Crystal	System	Theory	Remark	Result
reaction CuO(iPr-amd)* → CuO* + iPr-amd* on Cu(111)	iPr-amd: N,N'-diisopropylacetamidinate	RPBE//rev-vdW-DF2	the saddle has no imaginary mode on a rigid slab	ETS − EIS, with the adsorbed reactant as initial state 1.12 eV
HCOOH* → HCO* + OH* step on acac-precovered Ru(0001) (2.5 acac nm⁻²)	1.59 nm² cell, acac: acetylacetonate	r²SCAN+rVV10//rev-vdW-DF2	the same calculation in rev-vdW-DF2 missed its lab check on clean surfaces' barriers	ETS − EIS, with the adsorbed reactant as initial state 0.18 eV
the reaction Hacac* → acac* + H* on Rh(100)	Hacac: acetylacetone (enol), acac: acetylacetonate	rev-vdW-DF2	this method missed its lab check	ETS − EIS, with the adsorbed reactant as initial state 0.92 eV; ETS − E(gas-phase reactant) -1.21 eV
CH2(a) → CH(a) + H(a) on RuAl(110)-Al/Ru	-	r²SCAN+rVV10//rev-vdW-DF2	the same calculation in rev-vdW-DF2 missed its lab check; the slab's lower magnetic state isn't used	ETS − EIS, with the adsorbed reactant as initial state 0.18 eV
CHCC* → CCC* + H* on Al/Cu-terminated η2-CuAl(001) (axes b < c < a)	-	r²SCAN+rVV10//rev-vdW-DF2	the same calculation in rev-vdW-DF2 missed its lab check	ETS − EIS, with the adsorbed reactant as initial state 2.34 eV
SiH4* → SiH3* + H* on Mo(110) already carrying 2.7 × 10¹⁴ N(CH3)2/cm²	in-plane cell area 1.12 nm²	r²SCAN+rVV10//rev-vdW-DF2	the same calculation in rev-vdW-DF2 missed its lab check on clean surfaces' barriers; an adsorbed state may be short-lived; it may split as it lands	ETS − EIS, with the adsorbed reactant as initial state 0.02 eV
CH3CCH2* → CH2CCH2* + H* on the Al-terminated NiAl(100) surface	-	optB88-vdW//rev-vdW-DF2	the same calculation in rev-vdW-DF2 missed its lab check	ETS − EIS, with the adsorbed reactant as initial state 1.00 eV
surface reaction SiClN(CH3)2(a) → N(CH3)2(a) + SiCl(a) on (Sc,Si)-terminated ScSi(010) in the c < a < b axis convention	-	RPBE//rev-vdW-DF2	further bonds break past the saddle	ETS − EIS, with the adsorbed reactant as initial state 0.54 eV